Calculated properties

The reaction Ga(CH3)3(g) + H* → Ga(CH3)2* + CH4(g) (exchange with a surface group; the two bonds swap partners) at a surface Ge atom on hydrogen-covered germanium (001) 2×1 surface (surface supercell of 2.56 nm²) was studied in r2SCAN+rVV10, where its Ga–Ge distance for the bond formed in the reaction, in the product equals 2.43 Å.